Computed values

the reactant complex of the gas-phase protolysis MoBr4 + (CH3)3CNH2 → Mo((CH3)3CNH)Br3 + HBr, triplet by ωB97M-V//ωB97X-D3(BJ) (remark: not checked against measurements) -> 298 K enthalpy referenced to the isolated reactants -102.6 kJ mol⁻¹
the reactant complex of the gas-phase protolysis PtF6 + HBr → PtBrF5 + HF, triplet by ωB97M-V//ωB97X-D3(BJ) (remark: not checked against measurements; strong spin-orbit coupling is left out) -> 298 K enthalpy referenced to the isolated reactants -60.8 kJ mol⁻¹
reactant adduct in the vapor-phase protolysis step Ta(CH3)3Cl2 + CH3CH2OH → Ta(CH3CH2O)(CH3)2Cl2 + CH4, in the singlet electronic state by PBE0-D3(BJ)//ωB97X-D3(BJ) (remark: not checked against measurements) -> 298 K enthalpy referenced to the isolated reactants -27.9 kJ mol⁻¹
the reactant complex of the gas-phase protolysis Mo(NH2)F5 + NH3 → Mo(NH2)2F4 + HF, singlet by ωB97M-V//ωB97X-D3(BJ) (remark: not checked against measurements) -> 298 K enthalpy referenced to the isolated reactants -68.2 kJ mol⁻¹
the product complex of the gas-phase protolysis TaF5 + HBr → TaBrF4 + HF, singlet by ωB97M-V//ωB97X-D3(BJ) (remark: not checked against measurements) -> 298 K enthalpy referenced to the isolated reactants 0.4 kJ mol⁻¹
intermediate of the gas-phase ligand exchange Ir(acac)(CO)2 + TiCl4 → IrCl(CO)2 + Ti(acac)Cl3, singlet, with both the old and the new bonds; acac: acetylacetonate by r²SCAN-D4//ωB97X-D3(BJ) (remark: not checked against measurements) -> 298 K enthalpy referenced to the isolated reactants -42.1 kJ mol⁻¹
reactant adduct in the vapor-phase protolysis step Al(OH)2Cl + H2O → Al(OH)3 + HCl, in the singlet electronic state by PBE0-D3(BJ)//ωB97X-D3(BJ) (remark: not checked against measurements) -> 298 K enthalpy referenced to the isolated reactants -96.7 kJ mol⁻¹
reactant complex of the gas-phase protolysis Pt(CH3)2(cod) + HBr → Pt(CH3)(cod)Br + CH4, singlet; cod: 1,5-cyclooctadiene by PW6B95-D3(BJ)//ωB97X-D3(BJ) (remark: not checked against measurements) -> 298 K enthalpy referenced to the isolated reactants -29.9 kJ mol⁻¹
the product complex of the gas-phase ligand exchange HfH2(CH3O)2 + SiH4 → HfH3(CH3O) + SiH3OCH3, singlet by ωB97M-V//ωB97X-D3(BJ) (remark: not checked against measurements) -> 298 K enthalpy referenced to the isolated reactants 35.1 kJ mol⁻¹
the reactant complex of the gas-phase ligand exchange Sc(N(CH3)2)3 + SiH2Cl2 → Sc(N(CH3)2)2Cl + SiH2ClN(CH3)2, singlet by PBE0-D3(BJ)//ωB97X-D3(BJ) (remark: not checked against measurements) -> 298 K enthalpy referenced to the isolated reactants -81.8 kJ mol⁻¹
the product complex of the gas-phase ligand exchange SiBr4 + In(CH3)3 → SiBr3CH3 + In(CH3)2Br, singlet by PW6B95-D3(BJ)//ωB97X-D3(BJ) (remark: not checked against measurements) -> 298 K enthalpy referenced to the isolated reactants -148.9 kJ mol⁻¹
reactant complex of the gas-phase reaction Mo(MeCp)(CO)(NO) + Si(NH2)(OSiH3)3 → MoH(NHSi(OSiH3)3)(MeCp)(CO)(NO), singlet; second reactant: a molecular model of an amino group on oxide; surface modeled: silicon oxynitride by PW6B95-D3(BJ)//ωB97X-D3(BJ) (remark: not checked against measurements) -> 298 K enthalpy referenced to the isolated reactants -166.4 kJ mol⁻¹